With r2SCAN on r2SCAN+rVV10 geometries, we obtain for reacted NF3 (split into FNO (with O from the slab, with no bond to the surface) and 2 × F (on Si)) on dried amorphous SiO2, with strained, exposed Si and 1.4 free OH per nm² (coverage 0.69 per nm²) (remark: one small patch, and a learned potential made the glass; the surface is metastable, as it has a lower form; other products may be lower) an adsorption-induced vacuum level shift ΔE_vac (relative to the surface without adsorbate) of -0.03 eV.